r²SCAN run on (103)-oriented tetragonal La1 Pd2 Sb2 surface in P4/nmm, #129 finished: electron work function = 4.13 eV
r²SCAN run on (103)-oriented orthorhombic Lu1 N3 Zr2 surface in Immm, #71 finished: electron work function = 1.91 eV
r²SCAN run on (111)-oriented cubic Os3 Si7 surface in Im-3m, #229 finished: electron work function = 4.89 eV
r2SCAN+rVV10 run on (0001)-oriented trigonal Sn2 Te3 surface in P-3m1, #164 finished: electron work function = 4.91 eV
r²SCAN run on (501)-oriented monoclinic Bi1 O6 Re2 surface in C2/c, #15 finished: electron work function = 4.80 eV
r²SCAN run on Ba3MgIr2O9 in P63/mmc, (10-10) surface finished: electron work function = 3.00 eV
r2SCAN+rVV10 run on Ti2Nb3Mo4 in P-3m1, (11-21) surface finished: electron work function = 4.15 eV
r²SCAN run on (201)-oriented cubic Ag1 Te2 surface in Pa-3, #205 finished: electron work function = 4.99 eV
r²SCAN run on HfTa3C2 in P-3m1, (10-12) surface finished: electron work function = 4.18 eV
r²SCAN run on ZrIr in Pm-3m, (111) surface finished: electron work function = 3.25 eV
r²SCAN run on (102)-oriented tetragonal As2 Ba2 Mn1 O2 Zn2 surface in I4/mmm, #139 finished: electron work function = 2.32 eV
r²SCAN run on (201)-oriented orthorhombic La1 Ni4 Pt1 surface in Cmmm, #65 finished: electron work function = 3.90 eV
r²SCAN run on Sc8ZrN6 in R-3, (2-1-16) surface finished: electron work function = 2.52 eV
r²SCAN run on (112)-oriented tetragonal Fe6 Ge1 V1 surface in P4/mmm, #123 finished: electron work function = 4.75 eV
PBEsol run on (110)-oriented cubic Ge1 Ta1 surface in P2_13, #198 finished: electron work function = 4.72 eV
r²SCAN run on (110)-oriented orthorhombic O6 Sr1 W2 surface in Pnma, #62 finished: electron work function = 3.66 eV